DFT results

1. MoGeSi [I4mm], (110) slab, 4.6 Å thick layer: DFT (PBE) mean distance to the nearest neighbour 2.530 Å, distance between the film's outermost nuclei 2.625 Å, shortest distance between two atoms 2.475 Å
2. TiPI [P3m1], nanosheet, thickness 1 layer: PBE+D3(BJ) mean distance to the nearest neighbour 2.566 Å, height between the outermost atoms 3.096 Å, lattice constant a 3.673 Å
3. Al$_2$NP [P3m1], (11$\bar{2}$0) slab, 6.9 Å thick layer: DFT (PBEsol) mean distance to the nearest neighbour 1.964 Å, distance between the film's outermost nuclei 6.362 Å, shortest distance between two atoms 1.810 Å
4. LaY$_4$N$_5$ [R$\bar{3}$m], (11$\bar{2}$0) slab, 3.5 Å thick layer: DFT (PBE) mean distance to the nearest neighbour 2.173 Å, distance between the film's outermost nuclei 1.908 Å, shortest distance between two atoms 2.165 Å
5. aluminium, (111)-oriented slab, approximately 9 Å thick, with In on the outermost Al sites: DFT (r2SCAN) mean distance to the nearest neighbour 2.825 Å, height between the outermost atoms 7.851 Å, distance from a replaced site to the nearest atom of the rest of the film 3.204 Å
6. NiAu [C2/m], (001) slab, 4.3 Å thick layer: DFT (PBEsol) mean distance to the nearest neighbour 2.505 Å, distance between the film's outermost nuclei 2.804 Å, shortest distance between two atoms 2.407 Å
7. MoSTe [R3m], nanosheet, 4L: PBE+D3(BJ) mean distance to the nearest neighbour 2.516 Å, height between the outermost atoms 22.69 Å, mean spacing of the layers 6.433 Å
8. W$_2$Mo$_2$STe$_7$ [Pm], nanosheet, thickness 1 layer: PBE+D3(BJ) mean distance to the nearest neighbour 2.657 Å, height between the outermost atoms 10.67 Å, lattice constant a 3.391 Å, lattice constant b 6.273 Å
9. NbWSe$_4$ [C2/m], nanosheet, 2L: PBE+D3(BJ) mean distance to the nearest neighbour 2.546 Å, height between the outermost atoms 9.774 Å, mean spacing of the layers 6.323 Å
10. hcp elemental ruthenium, (0001) slab, 8.6 Å thick layer: DFT (PBE) mean distance to the nearest neighbour 2.604 Å, distance between the film's outermost nuclei 6.312 Å, shortest distance between two atoms 2.604 Å
11. yttrium orthotantalate [P2$_1$], (100) slab, 5.1 Å thick layer: DFT (PBEsol) mean distance to the nearest neighbour 1.969 Å, distance between the film's outermost nuclei 4.409 Å, shortest distance between two atoms 1.843 Å
12. epsilon-FeSi [P213], (001) surface, 15.6 Å film: DFT (r2SCAN) (remark: doubtful) mean distance to the nearest neighbour 2.265 Å, distance between the film's outermost nuclei 13.99 Å, shortest distance between two atoms 2.251 Å